Calculated properties

Q: What does PBEsol ΔSCF on r2SCAN+rVV10 geometries give for a surface Mo atom (bonded to H and 10 Mo; level with the adsorbate-free surface's top heavy atom) beside reacted SiH2 (split into SiH (on Mo) and H (on Mo)) on bare Mo(110) (coverage 0.89 per nm²) (remark: its lab check passed, but had no case like this; other products may be lower)?
A: The EB(Mo 3d5/2) (EF = 0, calibrated to one experimental line) is 227.70 eV and the Mo 3d5/2 binding energy shift relative to the substrate peak is -0.20 eV.